## AlIn2BSb2As2 in Cmm2
DFT (PBE) results
ρ: 5.183 g/cm3
average distance from each atom to its closest neighbor: 2.405 Å
average nearest-neighbor distance around Al (CN = 4): 2.616 Å
average nearest-neighbor distance around B (CN = 4): 2.279 Å

## In2AlGaN4 in Pm
DFT (LDA) results
ρ: 6.237 g/cm3
average distance from each atom to its closest neighbor: 1.958 Å
cell length a: 5.375 Å
b-axis lattice constant: 3.290 Å
c: 5.757 Å
conventional unit-cell parameter β: 90.05 degrees

## BiPdPt3Sb7 in R3
DFT (PBE) results
ρ: 10.17 g/cm3
average distance from each atom to its closest neighbor: 2.714 Å
cell length a: 9.393 Å
c: 11.23 Å
average nearest-neighbor distance around Bi (CN = 4): 2.831 Å
average nearest-neighbor distance around Sb (CN = 4): 2.760 Å

## Zn2Cd2SSeTe2 in Pmm2
DFT (PBE) results
ρ: 5.241 g/cm3
average distance from each atom to its closest neighbor: 2.558 Å
cell length a: 4.279 Å
b-axis lattice constant: 8.706 Å
c: 6.139 Å
average nearest-neighbor distance around Cd (CN = 4): 2.732 Å

## TiMg2SiO6 in Cm
DFT (PBE) results
ρ: 3.628 g/cm3
average distance from each atom to its closest neighbor: 1.846 Å
cell length a: 11.16 Å
b-axis lattice constant: 2.899 Å
c: 6.472 Å
conventional unit-cell parameter β: 105.4 degrees

## Cd6Se3Te2S in Cm
DFT (PBEsol) results
ρ: 5.627 g/cm3
average distance from each atom to its closest neighbor: 2.621 Å
cell length a: 7.566 Å
b-axis lattice constant: 13.12 Å
c: 7.558 Å
conventional unit-cell parameter β: 109.4 degrees

## PbSnZr2Ba4O12 in I4/mmm
DFT (PBE) results
ρ: 6.763 g/cm3
average distance from each atom to its closest neighbor: 2.280 Å
cell length a: 6.024 Å
c: 16.91 Å
average nearest-neighbor distance around Pb (CN = 6): 2.176 Å
average nearest-neighbor distance around Sn (CN = 6): 2.086 Å

## ordered Sc0.25Ga0.75N in Pm-3m
DFT (PBEsol) results
ρ: 6.465 g/cm3
average distance from each atom to its closest neighbor: 2.151 Å
cell length a: 4.303 Å
average nearest-neighbor distance around Sc (CN = 6): 2.151 Å
average nearest-neighbor distance around Ga (CN = 6): 2.151 Å

## YCl3 in P63/m
DFT (PBEsol) results
ρ: 3.524 g/cm3
average distance from each atom to its closest neighbor: 2.750 Å
cell length a: 7.331 Å
c: 3.953 Å
average nearest-neighbor distance around Y (CN = 9): 2.805 Å
measured: YCl3 (C2/m): density = 2.67 g/cm³

## Ir6YLuC4 in P6/mmm
DFT (PBE) results
ρ: 15.51 g/cm3
average distance from each atom to its closest neighbor: 2.351 Å
cell length a: 5.382 Å
c: 6.254 Å
average nearest-neighbor distance around C (CN = 6): 2.204 Å

## SnSi2C3 in Cmc21
DFT (PBEsol) results
ρ: 4.903 g/cm3
average distance from each atom to its closest neighbor: 1.933 Å
cell length a: 9.690 Å
b-axis lattice constant: 5.585 Å
c: 5.279 Å
average nearest-neighbor distance around Si (CN = 4): 1.894 Å

## Y2SiGeO7 in Cm
DFT (PBEsol) results
ρ: 4.373 g/cm3
average distance from each atom to its closest neighbor: 1.783 Å
cell length a: 6.918 Å
b-axis lattice constant: 9.044 Å
c: 4.845 Å
conventional unit-cell parameter β: 102.0 degrees